HSE06 hybrid DFT predicts that the (100) face of EuZn2Sn2 (P4/nmm) (6.8 Å thick film) (remark: doubtful) has an average DOS within approximately ±0.2 eV of the Fermi level of 0.298 states/eV per atom.
r2SCAN meta-GGA predicts that a neutral vacancy on the Sr sublattice (11-fold site) in Sr2PdGe2 (C2/m) (30 atoms/cell) has an average DOS within approximately ±0.4 eV of the Fermi level of 0.491 states/eV per atom.
PET-OMat-S (machine-learned potential) predicts that the (110) face of Mg3Sc4Ru (P4/mmm) (4.5 Å thick film) has a surface energy σ of 1.1 J/m2.
HSE06 hybrid DFT gives CaV2O5 (Pmmn) (remark: doubtful) a theoretical maximum gap around the Fermi energy of 3.261 eV.
r2SCAN meta-GGA predicts that a neutral Ti antisite on the Ta site in TiTa2NbC4 (P4/mmm) (32 atoms/cell) has a mean outward displacement of first-shell atoms from the defect site of -0.010 Å and a largest displacement magnitude among host-lattice atoms of 0.024 Å.
Hartree-Fock gives a neutral H interstitial in CaCoOS (Cmc21) (32 atoms/cell) a total magnetization of the cell of 1 Bohr magnetons and a largest single-site spin moment (m_max) of 2.724 Bohr magnetons.
DFT (PBEsol) predicts that InGaNAs (Pmc21) (remark: without LO-TO splitting) has a highest Γ-point phonon frequency of 571 cm-1.
WC gives ordered Mg0.25Cd0.5Zn0.25S (R3m) an effective mass of electrons of 0.16 m₀.
MACE-MPA-0 (machine-learned potential) predicts that Sc at the Zr position in ZrV2Ga4 (I4/mmm) (1/4 substitution) has a substitutional energy of 0.0 eV.
DFT-LDA gives F at the C position in trigonal Ti2C (R-3m) (1/12 substitution) an average DOS within approximately ±0.4 eV of the Fermi level of 0.714 states/eV per atom.
PBEsol+SOC predicts that the (010) face of CrRu2 (Pnma) (4.0 Å thick film) has an average DOS within approximately ±0.2 eV of the Fermi level of 1.234 states/eV per atom, a largest single-site spin moment (m_max) of 1.519 Bohr magnetons and a maximum absolute local orbital moment of 0.020 Bohr magnetons.
DFT-LDA gives Rh2PtAl (I-4m2) an average DOS within approximately ±0.4 eV of the Fermi level of 1.006 states/eV per atom.
DFT-LDA predicts that Hf6Re2WPt3 (Cmmm) (remark: doubtful: it includes the strain energy of another functional's geometry) has a ΔE_f of -0.7 eV per atom.
r2SCAN meta-GGA predicts that Ta at the Nb position in Ti2NbRuAl4 (Pmmm) (1/4 substitution) has a substitutional energy of 0.2 eV.
r2SCAN meta-GGA gives a neutral In-on-Al antisite (site 1 of 2) in Y2In3Al3N8 (P-4) (32-atom cell, from the pure elements) a defect formation enthalpy ΔH_f of 3.1 eV.
LDA (VWN) gives Ag at the Au position in L10 AuCu (6.25% Ag-doped) an average DOS within approximately ±0.4 eV of the Fermi level of 0.281 states/eV per atom.
TASK predicts that ErPt (Pnma) has a net magnetization of 1.4 μB per atom.
DFT (PBEsol) gives the (101) face of Fe2Pt2Ni3 (I4/mmm) (7.8 Å thick film) a mean distance to the closest neighbouring atom of 2.432 Å, a slab thickness d between the centres of the outermost atoms of 7.016 Å and a minimum interatomic distance of 2.353 Å.
DFT (PBEsol) gives Sc2PdZn6 (C2/m) a volume per atom of 16 Å3/atom.
r2SCAN meta-GGA gives Ba4Ag2O (P21/m) an average DOS within approximately ±0.4 eV of the Fermi level of 0.700 states/eV per atom.
DFT (PBEsol) gives Mn6CoNiP8 (Cm) a mass density of 6.495 g/cm^3, a mean distance to the closest neighbouring atom of 2.231 Å, a unit cell dimension a of 10.43 Å, a unit-cell parameter b of 5.880 Å, a cell parameter along the c axis of 7.794 Å and a β angle of the conventional unit cell of 132.0 deg.
SG4 predicts that the (010) face of Pb3SeTe2 (Pmmn) (12.7 Å thick film) (remark: doubtful: it includes the strain energy of another functional's geometry) has a surface energy σ of 0.2 J/m2.
AM05 gives Mg at the Zn position (next to 12 Zn) in PdZn7 (Fm-3m) (1/28 substitution) (remark: doubtful: it includes the strain energy of another functional's geometry) a substitutional energy of 0.1 eV.
r2SCAN meta-GGA gives NiCu2AgAl (Pm) a mass density of 8.061 g/cm^3, a mean distance to the closest neighbouring atom of 2.552 Å, a unit cell dimension a of 4.613 Å, a unit-cell parameter b of 2.721 Å, a cell parameter along the c axis of 10.61 Å and a β angle of the conventional unit cell of 97.20 deg.